Computed values

## bare Cu(111), reaction HfCp2Me2 → HfC11H13* + CH3* (HfCp2Me2 = bis(cyclopentadienyl)dimethylhafnium) at a full inhibitor layer of pyridine (bound by pyridine → C5H4N* + ½ H2; 4.7 per nm²), less one molecule per cell,, 1.48 nm² cell, gas at 10 Pa
transition-state theory on rev-vdW-DF2//r2SCAN+rVV10 results
remark: not checked against measurements; a surface atom is drawn up, over an unknown barrier; from a constrained structure, not a true saddle; the final products' energy is unknown; with estimated vibrations
log10 of the site-normalized net reaction rate in s⁻¹ at 150 °C, with competing channels neglected: -41.1
log10 of the site-normalized net reaction rate in s⁻¹ at 250 °C, with competing channels neglected: -33.6
log10 of the site-normalized net reaction rate in s⁻¹ at 350 °C, with competing channels neglected: -28.5